Computed values

HSE06 on r²SCAN geometries run on underdense amorphous InGaZnO4 of density 5.53 g/cm³, nearest metal to an H on metal at interstitial H (charge -1) (remark: such values missed their lab check; a learned potential made the glass; most sites include a lasting rearrangement of the glass; most sites probably have a lower form) finished: absolute ⁷¹Ga C_Q (mean of 7 sites where that metal is Ga) = 21.8 MHz, smallest magnitude of the ⁷¹Ga quadrupole coupling constant C_Q over 7 sites where the metal is Ga = 7.9 MHz, maximum absolute ⁷¹Ga quadrupolar coupling constant C_Q among 7 sites where that atom is Ga = 34.8 MHz, 1σ scatter in the magnitude of C_Q(⁷¹Ga) over 7 sites occupied by Ga = 9.5 MHz, size of the quadrupole coupling C_Q of ⁷¹Ga (mean over the 3 sites where it's bonded to 3 O and 1 H) = 30.2 MHz, size of the quadrupole coupling C_Q of ⁷¹Ga (mean over the 4 sites where it's bonded to 4 O and 1 H) = 15.5 MHz